Crystal & Space group & Case & Method & Result \\
\hline
ZrPd5Ag2 & I4/mmm, no. 139 & (100) surface plane, slab thickness = 6.0 Å & r²SCAN & ⟨dNN⟩ 2.741 Å; z_max − z_min of the slab's atomic positions 4.241 Å; shortest interatomic contact 2.697 Å \\
Zn2InSb2 & P-3m1 & - & SevenNet-0 (machine-learned potential) & elastic constant C11 41.20 GPa; elastic constant C12 19.78 GPa; elastic constant C13 22.14 GPa; elastic constant C33 31.70 GPa; elastic constant C44 -1.29 GPa \\
Fe3GaAl2 & P4/mmm, no. 123 & (101) surface plane, slab thickness = 10.8 Å & PBEsol & DOS within ~0.2 eV of EF 0.877 states/eV per atom; spin polarization ratio near the Fermi energy -35.06 %; maximum spin magnetic moment on a single atom 2.355 Bohr magnetons \\
GeRhTe3 & - & neutral antisite Rh on the Te sublattice in a sheet, 30-atom cell, chemical potentials of the pure elements & PET-OMat-S (machine-learned potential) & defect formation energy 2.32 eV \\